Calculated properties

Within r²SCAN, HoCu3Br6 [R3, #146] is found to have a largest e33 over all crystal orientations of 0.13 C/m², a maximum effective transverse piezoelectric coefficient e31,f of 0.21 C/m², a maximum piezoelectric energy-harvesting FOM (e31,f)²/(ε_0ε_r) of 0.8 GPa, a hydrostatic piezoelectric coefficient dh of 8.9 pC/N and a minimum principal strain per unit electric field along the polar axis of -1.5 pC/N. SrCaSeS3 [C2, #5] was studied in a calculation of effective masses (r2SCAN on HSE06+D3's structure, without spin-orbit coupling), where its hole effective mass in the lightest direction equals 0.34 m0, its hole effective mass in the heaviest direction equals 1.96 m0, its VB1–VB2 splitting at the VBM equals 1.33 eV, its smallest vertical gap to the next band up among states near the conduction band edge equals 0.71 eV and its smallest energy separation to the next band among states near the valence band maximum equals 1.22 eV. Within rev-vdW-DF2, BiAsTeSe2 [R3m, #160] is found to have a heat of formation of -0.22 eV/atom. Within r²SCAN, PbSn(BO3)2 [R-3, #148] is found to have an electron effective mass for density of states calculations of 0.54 m0, a lightest principal electron mass of 0.47 m0, a m*e along the heaviest axis of 0.81 m0, a CB to CB+1 separation ΔE at the CBM k-point of 1.67 eV, a hole density-of-states effective mass of 8.97 m0 and a hole effective mass in the lightest direction of 1.66 m0. Within r²SCAN, α-YAl3 is found to have a phonon-limited resistivity at 300 K along the most conductive direction (r2SCAN) of 9.52 μΩ-cm, a ratio of the largest to the smallest principal resistivity calculated with r2SCAN of 2.44, an electrical resistivity due to phonon scattering at 77 K, calculated with Ziman's formula and the r2SCAN functional of 1.76 μΩ-cm, a temperature coefficient of resistivity (TCR) due to electron-phonon scattering at 300 K, calculated with r2SCAN of 0.391 % per K, a Drude momentum relaxation time at T = 300 K calculated with r²SCAN of 15.7 fs and a r2SCAN plasma frequency of 4.45 eV. Within r²SCAN, wurtzite BeO is found to have a density ρ of 3.03 g cm⁻³, a formation energy with respect to competing phases of -2964 meV per atom and a cohesive energy of the solid of 6.30 eV/atom. Experiment gives BeO (P63mc) a density of 3 g/cm³ (fiber) and a cohesive energy of 6.07 eV per atom (atomization enthalpy at 298 K, from measured heats, thermochemical cycle). Within HSE06, InTeBr [P21/c, #14] is found to have a calculated smallest direct gap of 2.42 eV. Na2H(OH) [Pm, #6] was studied in PBEsol, where its highest piezoelectric coupling k² for thickness-shear vibration equals 4.4 %, its maximum effective transverse piezoelectric coefficient e31,f equals 0.26 C/m² and its maximum piezoelectric energy-harvesting FOM (e31,f)²/(ε_0ε_r) equals 0.7 GPa. cubic perovskite KPaO3 was studied in r²SCAN, where its calculated Kane parameter Ep for the transition across the lowest direct bandgap equals 0.00 eV. Ta2Si [I4/mcm, #140] was studied in r2SCAN+rVV10, for the best-conducting or the mean polarisation (remark: above a zero of ε1 at 1.60 eV that is too damped to count), where its lowest plasmon resonance energy (max-conductivity or avg. polarization) equals 21.68 eV. Pd9Hg2Pb [I4mm, #107] was studied in r²SCAN, where its density ρ equals 13.25 g cm⁻³, its formation energy with respect to competing phases equals 17 meV per atom, its cohesive energy of the solid equals 3.59 eV/atom and its DOS(EF) equals 0.87 per eV per atom. Within r²SCAN, TiH3 [Fm-3m, #225] is found to have a density ρ of 3.76 g cm⁻³, a formation energy with respect to competing phases of 230 meV per atom and a DOS(EF) of 0.37 per eV per atom. KCuH2 [R-3m, #166] was studied in r2SCAN+rVV10, where its volume equals 19.7 A^3/atom. Ca3LaGa8 [P6/mmm, #191] was studied in r²SCAN, where its r2SCAN resistivity of a square wire of width 8 nm at 300 K equals 72.7 μΩ-cm. Within r²SCAN, Sr4NiAu [P21/c] is found to have a volume of 37.5 A^3/atom. Within HSE06, GeIBr [Pnma, #62] is found to have a calculated smallest direct gap of 2.84 eV.